Calculated properties

Task: estimate the r²SCAN result for AgBi9Nb4W4O36 (Pm).
Answer: theoretical smallest direct gap 2.12 eV

Q: What does r²SCAN give for the (311) surface of ZrCu4Ag (F-43m) (remark: on the Cu3Ag side of (311), C next to Zr, H to Cu and Zr)?
A: The r2SCAN final-state (FS) energy of CH₄ split into neighbouring adsorbates is -0.68 eV.

Task: estimate the r²SCAN result for NaO₄Ru (No. 88).
Answer: theoretical Eg 0.1 eV

Q: What does r²SCAN give for the (001) surface of CsIr₄Si₄Y (No. 123)?
A: The surface energy σ is 0.3 J m⁻².